Calculated properties

formula & symmetry & method & result \\
\hline
hexagonal iron rhodium oxide Fe₃Rh₇O₁₅ & P6₃/mcm & r²SCAN+U & mass density 6.73 g/cc; E_hull (compound itself excluded from the hull) 118 meV/atom \\
monoclinic copper indium telluride CuIn₃Te₅ & C2 & r²SCAN+rVV10 & volume 33 Å3/atom \\